* alpha-cadmium indium selenide: DFT (PBEsol) unit-cell parameter a 5.783 Å, c-axis length 5.917 Å; vs experimental value: a = 5.823 Å (298 K, a = c)
* AlInGa4N6 [Cm]: DFT-LDA (remark: doubtful: it includes the strain energy of another functional's geometry) formation energy from the elements -0.76 eV atom⁻¹
* bcc molybdenum, (001) surface, 6.3 Å thick: optB88-vdW electronic density of states near the Fermi level (within about 0.2 eV) 1.256 states/eV per atom
* AgTlSe [Pnma], (010) surface, 9.2 Å film: DFT (PBEsol) E_vac − E_VBM 4.85 eV
* Hf4CN2 [I4/mmm], (100) surface, 4.5 Å thick: DFT-LDA electronic density of states near the Fermi level (within about 0.2 eV) 0.342 states/eV per atom
* RbCuTe [P4/nmm], (100) surface, 11.8 Å film: DFT (PBE) E_vac − E_VBM 2.83 eV
* Na4PdPtAs4 [C2/m], (100) surface, 20.4 Å thick: DFT (PBE) mean NN distance 2.727 Å, film thickness measured between the outermost atomic centers 18.70 Å, minimum interatomic distance 2.486 Å
* ScAlSe3 [P3m1]: HSEsol computed energy band gap 2.12 eV
* TaNbN2 [Pmm2], (010) surface, 7.3 Å thick: PET-OMat-S (machine-learned potential) surface formation energy 2.67 J/m^2
* HgZnS2 [R3m], neutral S vacancy (V_S) (next to 3 Hg and 1 Zn), 28-atom cell, chemical potentials of the pure elements: DFT (PBEsol) ΔEf 0.81 eV
* CoNiAl2 [P4/mmm], (110) surface, 6.1 Å thick: DFT (PBE) work function Φ 4.78 eV
* CsSrBrCl2 [P4mm]: DFT (PBEsol) Voigt–Reuss–Hill shear modulus 8.34 GPa, E_VRH 21.85 GPa, maximum zone-centre phonon frequency ω_max of the modelled cell 238.3 cm^-1, Poisson's ratio νH in the Hill approximation 0.310, longitudinal wave velocity of the polycrystalline aggregate 3.043 km s⁻¹, S-wave velocity of the polycrystalline material 1.596 km s⁻¹